compound; symmetry; functional; elongation of the equilibrium shape; flatness of the equilibrium shape; mean surface energy of the equilibrium shape [J/m²]; formation energy of a 5 nm particle [eV per atom]; sphericity of the equilibrium shape
orthorhombic Ni2Ir; #63; r²SCAN; 1.01; 1.02; 2.294; 0.253; 0.93